Computed values

crystal	symmetry	theory	result
TlSrFe2Cl8	C2/m, monoclinic	r2SCAN+U+rVV10	electronic density of states at the Fermi level N(E_F) 0.70 per eV per atom
Y2RuCuC	P4/mmm, tetragonal	DFT-r2SCAN	electric field gradient V_zz at Y -16.8 ×10²¹ V/m²; EFG asymmetry parameter η at the Y site 0.52; electric field gradient V_zz at Ru -30.4 ×10²¹ V/m²; EFG asymmetry parameter η at the Ru site 0.00; magnitude of the Ru quadrupole coupling constant 338 MHz; highest NQR transition frequency for Ru 101 MHz
PtIn3Ga	C2/m	DFT-r2SCAN	unscreened plasma energy of the conduction electrons 5.46 eV; smallest principal Drude plasma energy ħω_p 4.85 eV; lowest plasmon energy 12.20 eV; plasmonic quality factor −ε_1/ε_2 at 633 nm 0.61; solar absorptivity of the opaque material 26 %; VLT (10 nm film) 16 %
MgFeCoP2	I-4m2, tetragonal	DFT-r2SCAN	absorptive part of the interband relative permittivity at 3 eV 8.9; absorptive part of the interband relative permittivity at 5 eV 9.3